According to DFT-r2SCAN, GdBS3 (#33) has a mass density of 4.48 g cm⁻³, an energy relative to competing phases of 5 meV/atom and a cohesive energy (E_coh) of 5.22 eV/atom.
According to r2SCAN+rVV10, BiSb3Te3 (#166) has a mass density of 6.90 g cm⁻³, an energy relative to competing phases of 6 meV/atom, a cohesive energy (E_coh) of 2.77 eV/atom and a DOS at the Fermi level of 0.03 per eV per atom.
At the DFT-r2SCAN level, BaSr2V2O8 (#166) shows a mass density of 4.77 g cm⁻³, an energy relative to competing phases of 0 meV/atom and a cohesive energy (E_coh) of 6.03 eV/atom.
At the r2SCAN+rVV10 level, ordered In0.75Ga0.25N (#8) shows a mass density of 6.80 g cm⁻³, an energy relative to competing phases of 46 meV/atom and a cohesive energy (E_coh) of 4.01 eV/atom.
At the DFT-PBEsol level, SrLaAlGeO6 (P4mm) shows a mass density of 6.40 g cm⁻³ and an energy relative to competing phases of 21 meV/atom.
According to r2SCAN+U, K2Ni7O14 (#2) has a mass density of 3.87 g cm⁻³ and an energy relative to competing phases of 32 meV/atom.
According to r2SCAN+rVV10, anti-Ruddlesden-Popper Sr4Sb2O (#139) has a mass density of 4.78 g cm⁻³, an energy relative to competing phases of -77 meV/atom and a cohesive energy (E_coh) of 4.15 eV/atom.
At the DFT-r2SCAN level, Li3Ru17 (P-6m2) shows a mass density of 10.41 g cm⁻³, an energy relative to competing phases of 36 meV/atom, a cohesive energy (E_coh) of 5.55 eV/atom and a DOS at the Fermi level of 0.77 per eV per atom.
At the DFT-r2SCAN level, Li2WO4·H2O (P21) shows a mass density of 3.79 g cm⁻³, an energy relative to competing phases of 13 meV/atom and a cohesive energy (E_coh) of 5.00 eV/atom.
According to DFT-r2SCAN, ZnF2·H2O (#63) has a mass density of 3.82 g cm⁻³, an energy relative to competing phases of 34 meV/atom and a cohesive energy (E_coh) of 3.58 eV/atom.
According to r2SCAN+rVV10, Ca2Bi12Se7S14 (#148) has a mass density of 6.38 g cm⁻³, an energy relative to competing phases of 98 meV/atom, a cohesive energy (E_coh) of 3.34 eV/atom and a DOS at the Fermi level of 0.49 per eV per atom.
At the r2SCAN+U level, MgMnO2 (#141) shows a mass density of 4.54 g cm⁻³ and an energy relative to competing phases of 23 meV/atom.